Computed values

Formula	Symmetry	System	Method	Remark	Result
MgO (magnesium monoxide)	-	N at the O position (N(O)), charge +2, spin 1/2, about C2v symmetry, nucleus: O with 6 Mg at 2.10 to 2.16 Å, 2.72 Å from the atom with the most spin, mean of 4 alike	DFT-HSE06	this charge is never the stable one	isotropic ¹⁷O hyperfine coupling a -2.95 MHz; axial ¹⁷O hyperfine coupling b (A∥ = a + 2b) -4.25 MHz; net spin on the atom (in its Voronoi cell) 0.023 electrons; net s spin on the atom (in its PAW sphere) 0.001 electrons; net p spin on the atom (in its PAW sphere) 0.020 electrons
α-quartz silicon(IV) oxide	#154	Au at the Si position (Au(Si)), charge 0, spin 1/2, about C1 symmetry, nucleus: O with 2 Si at 1.61 to 1.62 Å, 6.05 Å from the atom with the most spin	DD-PBE0 on HSE06 geometries	-	isotropic ¹⁷O hyperfine coupling a -0.93 MHz; axial ¹⁷O hyperfine coupling b (A∥ = a + 2b) -4.65 MHz; quadrupole coupling eQVzz/h of ¹⁷O -4.91 MHz; net spin on the atom (in its Voronoi cell) 0.023 electrons
alpha-Al2O3	R-3c	C on O's site next to a vacancy of O, charge +1, spin 1/2, about C1 symmetry, nucleus: O with 4 Al at 1.86 to 1.98 Å, 2.79 Å from the atom with the most spin	r²SCAN on HSE06 geometries	in a test radical the isotropic part was over 25% off the all-electron value	isotropic ¹⁷O hyperfine coupling a -24.8 MHz; axial ¹⁷O hyperfine coupling b (A∥ = a + 2b) -5.49 MHz
bixbyite In2O3	Ia-3	Fe on In's site, charge +2, spin 3/2, on the In site with 6 O at a mean 2.18 Å, about S6 symmetry, nucleus: O with 4 In at 2.10 to 2.27 Å, 4.04 Å from the atom with the most spin, mean of 6 alike	DFT-HSE06	-	isotropic ¹⁷O hyperfine coupling a -1.24 MHz; axial ¹⁷O hyperfine coupling b (A∥ = a + 2b) -0.42 MHz; quadrupole coupling eQVzz/h of ¹⁷O -1.55 MHz; field-gradient asymmetry η 0.17; net spin on the atom (in its Voronoi cell) 0.009 electrons; net p spin on the atom (in its PAW sphere) 0.008 electrons
monoclinic HfO2	P21/c	C on O's site next to Si on Hf's site, charge +1, spin 1/2, on the O site with 4 Hf at a mean 2.20 Å, about C1 symmetry, nucleus: O with 3 Hf at 2.01 to 2.13 Å, 3.13 Å from the atom with the most spin	DFT-HSE06	this charge is never the stable one	isotropic ¹⁷O hyperfine coupling a -3.54 MHz; axial ¹⁷O hyperfine coupling b (A∥ = a + 2b) -1.91 MHz; quadrupole coupling eQVzz/h of ¹⁷O 0.66 MHz; field-gradient asymmetry η 0.89; net spin on the atom (in its Voronoi cell) 0.013 electrons; net p spin on the atom (in its PAW sphere) 0.008 electrons
HfZrO4	Pc	interstitial N, polar orthorhombic phase, Hf and Zr in alternate (001) planes, charge 0, spin 1/2, about C1 symmetry, nucleus: O with 2 Zr at 2.01 to 2.22 Å and 1 Hf at 2.14 Å, 2.53 Å from the atom with the most spin	r²SCAN on HSE06 geometries	in a test radical the isotropic part was over 25% off the all-electron value	isotropic ¹⁷O hyperfine coupling a -11.4 MHz; axial ¹⁷O hyperfine coupling b (A∥ = a + 2b) -5.40 MHz
InGaZnO4	P2/m	S on O's site, Ga and Zn ordered in rows, charge +3, spin 1/2, on the O site with 3 In and 1 Zn at a mean 2.12 Å, about C1 symmetry, nucleus: O with 2 Zn at 1.85 to 1.97 Å and 1 Ga at 1.86 Å, 3.37 Å from the atom with the most spin	DD-PBE0 on HSE06 geometries	this charge is never the stable one	isotropic ¹⁷O hyperfine coupling a -10.9 MHz; axial ¹⁷O hyperfine coupling b (A∥ = a + 2b) -6.11 MHz; quadrupole coupling eQVzz/h of ¹⁷O 4.24 MHz; net spin on the atom (in its Voronoi cell) 0.036 electrons
baddeleyite (zirconium(IV) oxide)	-	N interstitial (N(i)), charge 0, spin 1/2, about C1 symmetry, nucleus: O with 4 Zr at 2.17 to 2.29 Å, 2.77 Å from the atom with the most spin	DFT-HSE06	this charge is never the stable one	isotropic ¹⁷O hyperfine coupling a -14.1 MHz; axial ¹⁷O hyperfine coupling b (A∥ = a + 2b) -4.74 MHz; quadrupole coupling eQVzz/h of ¹⁷O -0.80 MHz; field-gradient asymmetry η 0.41; net spin on the atom (in its Voronoi cell) 0.029 electrons; net s spin on the atom (in its PAW sphere) 0.002 electrons
rutile titanium(IV) oxide	-	Ti vacancy (V(Ti)), charge -3, spin 1/2, about C1 symmetry, nucleus: O with 3 Ti at 1.93 to 2.01 Å, 2.66 Å from the atom with the most spin	DFT-HSE06	this charge is never the stable one	isotropic ¹⁷O hyperfine coupling a -4.71 MHz; axial ¹⁷O hyperfine coupling b (A∥ = a + 2b) -3.60 MHz; net spin on the atom (in its Voronoi cell) 0.019 electrons; net s spin on the atom (in its PAW sphere) 0.001 electrons; net p spin on the atom (in its PAW sphere) 0.017 electrons
Si2N2O (disilicon dinitride oxide)	#36	Si vacancy neighboring O on the N site (V(Si)–O(N)), charge 0, spin 1/2, about C1 symmetry, nucleus: O with 2 Si at 1.63 Å, part of the defect, 3.92 Å from the atom with the most spin	DD-PBE0 on HSE06 geometries	-	isotropic ¹⁷O hyperfine coupling a -0.11 MHz; axial ¹⁷O hyperfine coupling b (A∥ = a + 2b) -0.14 MHz; quadrupole coupling eQVzz/h of ¹⁷O -4.93 MHz; net spin on the atom (in its Voronoi cell) 0.000 electrons
HfSiO4	I41/amd	N on O's site, charge 0, spin 1/2, about Cs symmetry, nucleus: O with 1 Si at 1.62 Å and 2 Hf at 2.11 to 2.28 Å, 2.85 Å from the atom with the most spin, mean of 2 alike	PBEsol on HSE06 geometries	-	isotropic ¹⁷O hyperfine coupling a -2.16 MHz; axial ¹⁷O hyperfine coupling b (A∥ = a + 2b) -2.50 MHz; quadrupole coupling eQVzz/h of ¹⁷O -2.58 MHz; net spin on the atom (in its Voronoi cell) 0.014 electrons
β-gallium sesquioxide	#12	Mg at the Ga position (Mg(Ga)), charge +1, spin 1, on the Ga site with 6 O at a mean 2.00 Å, about C1 symmetry, nucleus: O with 2 Ga at 1.92 to 2.09 Å and 1 Mg at 2.15 Å, with the most spin	DFT-HSE06	-	isotropic ¹⁷O hyperfine coupling a -25.9 MHz; axial ¹⁷O hyperfine coupling b (A∥ = a + 2b) -64.9 MHz; quadrupole coupling eQVzz/h of ¹⁷O -14.2 MHz; field-gradient asymmetry η 0.38; net spin on the atom (in its Voronoi cell) 0.884 electrons; net s spin on the atom (in its PAW sphere) 0.013 electrons